Within LAK on r²SCAN geometries, an O atom (bonded to 2 In and 1 Ga at 1.90 to 2.14 Å) in a-InGaZnO4 at a low density of 4.75 g/cm³ (quenched sample no. 5, free of defects) (remark: such values missed their lab check; a learned potential made the glass) is found to have a nuclear quadrupole coupling constant C_Q of ¹⁷O of 2.85 MHz.
CH2CH* + O* -> C2H2* + OH* on Ru (10-11) was studied in harmonic transition-state theory on optB88-vdW//rev-vdW-DF2 (remark: the same calculation in rev-vdW-DF2 missed its lab check on barriers), where its base-10 logarithm of the per-site forward rate constant in s⁻¹ at 200 °C and unit coverages equals 4.0, its base-10 logarithm of the per-site forward rate constant in s⁻¹ at 300 °C and unit coverages equals 5.6, its base-10 logarithm of the per-site forward rate constant in s⁻¹ at 400 °C and unit coverages equals 6.7 and its log10 of the reverse rate coefficient in s⁻¹ per surface site at 300 °C, for unit coverages of the reacting species equals 5.2.
Within rev-vdW-DF2//r²SCAN+rVV10, the reaction O-H* + AlMe2(OiPr) → O-AlMe2* + iPrOH (first ligand exchange) on OH-terminated α-cristobalite SiO2(101) with 4.9 OH nm⁻² as single silanols (A_cell = 1.63 nm²) (remark: not checked against measurements) is found to have a ΔE_ads of the pre-reaction complex (negative when bound) of -1.46 eV, an energy of the separated products relative to the separated reactants of -0.71 eV, a net energy change from isolated reactants to isolated products at the most favorable site examined of -1.00 eV, an energy change on going from infinitely separated reactants to surface-bound products, before any desorb of -1.98 eV and a desorption energy of the gas-phase product of 1.27 eV.
Within r²SCAN+rVV10, the band of the Hf-O stretch of OH bonded to Hf (mixed with the motion of the slab's own bonds; one mode per cell) at the reacting site before the step O-H* + HfBr4 → O-HfBr3* + HBr on OH-covered monoclinic HfO2(-111) (2.3 terminal OH nm⁻², 2.3 bridging OH nm⁻²) (1.3 nm² per periodic cell) (remark: not checked against measurements; less sure, as it couples to atoms that were held) is found to have a per-cell infrared absorption intensity for light polarized normal to the surface of 3.2 km/mol.
Within RPBE, Cu on a lattice site (CuMo) in Mo (molybdenum) (remark: the same calculation in PBEsol missed its lab check) is found to have a trace of the relaxation volume tensor of -2.7 Å3, a slope of the defect formation energy versus biaxial strain in the (110) plane (tensile positive) of 46 meV/% and a slope of defect formation energy vs. axial tensile strain, uniaxial stress in the [100] direction of 21 meV/%.
the gas-phase ion-pair formation e⁻ + IF4 → IF3⁺ + F⁻ + e⁻ was studied in r²SCAN-D4//ωB97X-D3(BJ) (remark: not checked against measurements), where its reaction threshold energy from thermochemistry at 0 K equals 9.80 eV.
Within LAK ΔSCF on r²SCAN geometries, the O atom (of those within 4 Å) whose 1s level changes most at an O vacancy holding one H (charge -1; with two electrons trapped on metals) in amorphous In-Ga-O with In:Ga = 3:1 (remark: not checked against measurements; a learned potential made the glass; most sites may ionize in a larger cell; some sites include a lasting rearrangement of the glass; most sites are probably less stable than at charge +1) is found to have a 1σ spread of the O 1s core-level binding-energy shift over 9 sites of 0.45 eV.
Within RPBE//rev-vdW-DF2, AlFI* → AlF* + I* on Al/Ir-terminated IrAl(110) (remark: DFT didn't follow the whole path) is found to have a forward activation barrier from the adsorbed reactant of 0.16 eV.
aqueous [SnF3(H2O)3]⁺ (octahedral, singlet) was studied in ωB97M-V/SMD//B3LYP-D4 with no outer waters, where its Sn–F Wiberg bond index (min) equals 0.53, its max Wiberg BO for Sn–F bonds equals 0.54, its lowest Wiberg index between tin and an aqua ligand equals 0.36 and its largest Wiberg index between tin and any aqua ligand equals 0.38.